Formula	Case	Method	Energy cost of deforming the surface to its adsorbed geometry [eV]	Deformation energy of the adsorbate [eV]	Interaction energy of the deformed adsorbate and surface [eV]	Nonlocal dispersion contribution to the adsorption energy [eV]
SiMe3(OH) adsorbed on α-quartz SiO2(0001) with 9.7 geminal silanols per nm²	associative (non-dissociative) adsorption at 0.70 nm⁻²	r2SCAN+rVV10	0.30	0.03	-1.09	-0.22